Calculated properties

hydroxylated m-HfO₂(1̄11) slab with 2.3 singly coordinated and 2.3 bridge-bonded OH groups per nm² of surface, Cl atom (bonded to Sn, and to Hf of the surface; Cl-Sn 2.57 Å, Cl-surface Hf 2.64 Å) of intact adsorbed SnCl4, surface coverage 0.76 nm⁻²; HSE06 ΔSCF on r2SCAN+rVV10 geometries (remark: its lab check passed, but had no case like this; a bond of the surface opens); core-level Cl 2p3/2 binding energy (from the vacuum level of the adsorbate-free surface, calibrated to one measured line): 204.03 eV
bare monoclinic ZrO2(-111), Cl atom (bonded to Si, and to Zr of the surface) of intact adsorbed SiH2Cl2, coverage 0.75 per nm²; PBEsol ΔSCF on r2SCAN+rVV10 geometries (remark: its lab check passed, but had no case like this; at best metastable, as a reacted form is lower); core-level Cl 2p3/2 binding energy (from the vacuum level of the adsorbate-free surface, calibrated to one measured line): 204.42 eV
bare α-Al2O3(1-102), Cl atom (bonded to Hf, and to Al of the surface; one of 3 alike) of intact adsorbed HfCl4, coverage 0.82 per nm²; r2SCAN ΔSCF on r2SCAN+rVV10 geometries (remark: its lab check passed, but had no case like this); core-level Cl 2p3/2 binding energy (from the vacuum level of the adsorbate-free surface, calibrated to one measured line): 204.37 eV
(111) facet of In₂O₃ in the bixbyite structure, hydroxylated to 3.4 bridging OH per nm², Cl atom (in Cl5Si2; bonded to Si; accepting an H bond from O) of the adsorbed product of the step O-H* + Si2Cl6 → O-Si(SiCl3)Cl2* + HCl (SiCl3 = trichlorosilyl), surface coverage 0.56 nm⁻²; r2SCAN ΔSCF on r2SCAN+rVV10 geometries (remark: its lab check passed, but had no case like this; the product may have lower forms); core-level Cl 2p3/2 binding energy (from the vacuum level of the adsorbate-free surface, calibrated to one measured line): 202.63 eV
Ru(0001) with one hcp-bound O atom per four top-layer Ru atoms (2×2 periodicity), Cl atom (bonded to W, and to Ru of the surface; one of 2 alike) of intact adsorbed WCl5, surface coverage 0.99 nm⁻²; RPBE ΔSCF on r2SCAN+rVV10 geometries (remark: its lab check passed, but had no case like this); core-level Cl 2p3/2 binding energy (from the Fermi level, calibrated to one measured line): 198.58 eV
Ir(111), with a quarter layer of O in fcc hollows (2×2), Cl atom (bonded to Ge; 4.0 Å above the adsorbate-free surface's top heavy atom) of intact adsorbed GeCl4, coverage 0.98 per nm²; PBEsol ΔSCF on r2SCAN+rVV10 geometries (remark: its lab check passed, but had no case like this; at best metastable, as a reacted form is lower); core-level Cl 2p3/2 binding energy (from the Fermi level, calibrated to one measured line): 198.06 eV
Si0.5Ge0.5(100)-(2×1), with one Cl on each dimer atom, surface Cl atom (bonded to Zn of the adsorbate; 0.8 Å below the adsorbate-free surface's top heavy atom) beside reacted ZnEt2 (split into C2H5ClZn (with Cl from the slab, on Cl) and C2H5 (on Ge)), coverage 0.82 per nm²; HSE06 ΔSCF on r2SCAN+rVV10 geometries (remark: its lab check passed, but had no case like this; one random arrangement of the alloy; other products may be lower); core-level Cl 2p3/2 binding energy (from the vacuum level of the adsorbate-free surface, calibrated to one measured line): 203.99 eV
bare (0001)-oriented cobalt surface, Cl atom (bonded to Mo, and to 3 Co of the surface) of intact adsorbed MoOCl4, surface coverage 1.19 nm⁻²; PBEsol ΔSCF on r2SCAN+rVV10 geometries (remark: its lab check passed, but had no case like this; at best metastable, as a reacted form is lower); core-level Cl 2p3/2 binding energy (from the Fermi level, calibrated to one measured line): 198.88 eV